amorphous-phase InGaZnO4, In atom (bonded to 5 O; 2.68 Å from the defect) at an O vacancy holding two H (charge +2; as one H on metal and a hydroxyl; the missing O was bonded to 3 In; nearest metals In at 2.0 Å, In at 2.1 Å, In at 2.3 Å, Zn at 3.1 Å and In at 3.2 Å); HSE06 on r2SCAN geometries (remark: such values missed their lab check, which had only other elements; a learned potential made the glass); quadrupole coupling C_Q of ¹¹⁵In -187 MHz